1. ScAuGe (Pnma): r2SCAN Sc 3d electron count per atom (filled states) 1.9, barycentre of the filled part of the Sc 3d band referenced to the Fermi energy -2.43 eV, Au 5d electron count per atom (filled states) 9.6, barycentre of the filled part of the Au 5d band referenced to the Fermi energy -5.66 eV, Ge 4s electron count per atom (filled states) 1.5, barycentre of the filled part of the Ge 4s band referenced to the Fermi energy -9.46 eV
2. CsNaMnS3 (Cmcm, No. 63): r2SCAN+rVV10 Cs 5p electron count per atom (filled states) 6.0, barycentre of the filled part of the Cs 5p band referenced to the Fermi energy -7.84 eV, Mn 3d electron count per atom (filled states) 5.4, barycentre of the filled part of the Mn 3d band referenced to the Fermi energy -3.19 eV, S 3p electron count per atom (filled states) 4.9, barycentre of the filled part of the S 3p band referenced to the Fermi energy -2.32 eV
3. Cs6Au4H (P4/mnc, No. 128): r2SCAN Cs 5p electron count per atom (filled states) 6.0, barycentre of the filled part of the Cs 5p band referenced to the Fermi energy -10.71 eV, Au 5d electron count per atom (filled states) 9.9, barycentre of the filled part of the Au 5d band referenced to the Fermi energy -4.13 eV, H 1s electron count per atom (filled states) 1.6, barycentre of the filled part of the H 1s band referenced to the Fermi energy -2.93 eV
4. PdPtZnIn (F-43m, No. 216): r2SCAN Pd 4d electron count per atom (filled states) 9.5, barycentre of the filled part of the Pd 4d band referenced to the Fermi energy -3.22 eV, Pt 5d electron count per atom (filled states) 9.2, barycentre of the filled part of the Pt 5d band referenced to the Fermi energy -3.45 eV, Zn 3d electron count per atom (filled states) 10, barycentre of the filled part of the Zn 3d band referenced to the Fermi energy -7.59 eV
5. C14H14BrFO (P1, No. 1): r2SCAN+rVV10 C 2p electron count per atom (filled states) 2.8, mean energy of the filled carbon 2p states measured from the valence band edge -5.00 eV, H 1s electron count per atom (filled states) 0.7, mean energy of the filled hydrogen 1s states measured from the valence band edge -5.46 eV, O 2p electron count per atom (filled states) 4.6, mean energy of the filled oxygen 2p states measured from the valence band edge -3.70 eV
6. LiYbO2 (I4_1/amd, No. 141): r2SCAN Yb 5d electron count per atom (filled states) 1.3, mean energy of the filled ytterbium 5d states measured from the valence band edge -3.46 eV, Yb 4f electron count per atom (filled states) 13, mean energy of the filled ytterbium 4f states measured from the valence band edge -1.63 eV, O 2p electron count per atom (filled states) 5.0, mean energy of the filled oxygen 2p states measured from the valence band edge -2.83 eV
7. CrGeSe4 (C2/m, No. 12): r2SCAN+rVV10 Cr 3d electron count per atom (filled states) 4.8, barycentre of the filled part of the Cr 3d band referenced to the Fermi energy -1.95 eV, Ge 4s electron count per atom (filled states) 1.4, barycentre of the filled part of the Ge 4s band referenced to the Fermi energy -8.85 eV, Ge 4p electron count per atom (filled states) 2.3, Se 4p electron count per atom (filled states) 4.3
8. Mg7Al (Fm-3m, No. 225): r2SCAN Al 3p electron count per atom (filled states) 3.4, barycentre of the filled part of the Al 3p band referenced to the Fermi energy -2.57 eV